Calculated properties

rev-vdW-DF2 predicts that atomic N adsorbed on Ru(0001) precovered with 0.6 cymene per nm² (1.59 nm² cell, cymene: p-cymene) (remark: this method missed its lab check on clean surfaces) has a ΔE_form (ref. NH3(g) and H2(g)) of -0.42 eV.
HSE06 predicts that an Al vacancy near the interface of SiO2 on the polar faces of Al0.25Ga0.75N (3.1 Å into the Al0.25Ga0.75N from interface 1, the metal face, (0001), of Al0.25Ga0.75N against SiO2, at a site bonded to 4 N, Fermi level at the VBM of Al0.25Ga0.75N, against fcc Al) (remark: one site in one model; a broken-symmetry spin state; a hybrid's energy for a metal is a doubtful reference; not checked against measurements) has a formation energy (q = +1) of 8.24 eV.